DFT results

DFT-PBE predicts that LaO6RbZr2 (Amm2) (+1.6% biaxial strain in the (001) plane) has a cell length a of 8.522 Å, a lattice constant b of 5.981 Å, a c of 5.879 Å, a mass per unit volume of 5.572 g/cm^3, an average nearest-neighbor distance of 2.209 Å and a minimum first-shell coordination distance d_min of Zr of 2.074 Å.